Mg- and W-codoped o-ZrO2 (Pca2₁), Mg at 3.12% and W at 3.12% of the cation sublattice, stress-free, one quasi-random Zr30MgWO64 cell, uniform polarization reversal with the polar and spacer layers swapping roles by r²SCAN+rVV10 (remark: not checked against measurements; the band's highest image may be no saddle; another path to the same state is lower) -> activation barrier for ferroelectric switching 85.6 meV per formula unit
wurtzite ZnO with 8.33% Ca on the cation sublattice, (0001) film at -1% biaxial strain, one quasi-random Zn44Ca4O48 cell, lowest unconstrained path found for polarization reversal in 48 formula units by HSE06 on r²SCAN+rVV10 geometries (remark: not checked against measurements) -> activation barrier for ferroelectric switching 50.7 meV per formula unit
polar orthorhombic (Pca21) Hf0.5Zr0.5O2 with S on 1.56% of the anion sites, stress-free, one quasi-random Hf16Zr16O63S cell, lowest unconstrained path found for polarization reversal in 32 formula units by HSE06 on r²SCAN+rVV10 geometries (remark: not checked against measurements) -> activation barrier for ferroelectric switching 49.4 meV per formula unit
wurtzite-structure AlN containing 16.7 at.% magnesium and 16.7 at.% hafnium relative to total cations, (0001) film at -3% biaxial strain, one quasi-random Al32Mg8Hf8N48 cell, lowest unconstrained path found for polarization reversal in 48 formula units by DFT-LDA (remark: not checked against measurements) -> activation barrier for ferroelectric switching 67.6 meV per formula unit
Sc-doped polar orthorhombic HfO2 (Pca2₁) with Sc on 12.5% of cation sites and charge-compensating vacancies on 3.12% of O sites, (111) film at -2% biaxial strain, one quasi-random Hf28Sc4O62 cell, uniform polarization reversal with oxygen crossing the cation planes, through Pbcm by HSE06 on r²SCAN+rVV10 geometries (remark: not checked against measurements; includes an atom's hop to another site) -> activation barrier for ferroelectric switching 189.6 meV per formula unit
Al- and Nb-codoped o-HfO2 (Pca2₁), Al at 6.25% and Nb at 6.25% of the cation sublattice, (001) film at -2% biaxial strain, one quasi-random Hf28Al2Nb2O64 cell, lowest unconstrained path found for polarization reversal in 32 formula units by DFT (PBEsol) (remark: not checked against measurements; the path passes a structure below both polar states) -> activation barrier for ferroelectric switching 30.4 meV per formula unit
Ba- and W-codoped o-ZrO2 (Pca2₁), Ba at 3.12% and W at 3.12% of the cation sublattice, stress-free, one quasi-random Zr30BaWO64 cell, lowest unconstrained path found for polarization reversal in 32 formula units by DFT-LDA (remark: not checked against measurements) -> activation barrier for ferroelectric switching 18.1 meV per formula unit
Zn- and Mo-codoped o-ZrO2 (Pca2₁), Zn at 6.25% and Mo at 6.25% of the cation sublattice, stress-free, one quasi-random Zr28Zn2Mo2O64 cell, uniform polarization reversal with oxygen crossing the cation planes, through Pbcm by r2SCAN meta-GGA (remark: not checked against measurements) -> activation barrier for ferroelectric switching 120.5 meV per formula unit, energy of the switched state referenced to the as-built state, dopants staying on the same sites 4.2 meV per formula unit, Ps along c (ΔP/2) 72.0 μC cm⁻²